Computed values

Calculations on Co diffusion along the coincidence interface of Cu(111) with two sheets of graphene (surface cell ratio 12:13, relative rotation 16.1°, residual graphene strain -1.5% / -1.5%) with RPBE+D4 (remark: the same calculation in r2SCAN missed its lab check; an idealized interface; its electronic state is unsure; its dispersion energy is unsure) yield an energy difference between the Co interstitial or interstitialcy and the most stable state of Co there of 1.19 eV.